Calculated properties

crystal, space group, case, method, result
ZrSi2, No. 63, zirconium-site iron, r²SCAN, partial charge on iron from Bader analysis 0.31 e; local magnetic moment on Fe 2.59 μ_B; Ω_rel -6.3 Å^3; shortest Fe-Si interatomic distance 2.46 Å
AlNi, No. 221, "Fe substituting for Ni at the (112) antiphase boundary, fault vector 1/2[11-1]", r²SCAN, "Q_Bader(Fe), site nearest the fault plane -1.07 e; nearest-neighbour distance of Fe at the site closest to the fault plane 2.479 Å; QTAIM charge of Fe at a site remote from the fault -2.15 e; shortest interatomic distance to Fe at a site far from the fault 2.474 Å; relaxation volume at a bulk-like site far from the fault plane 0.7 Å^3"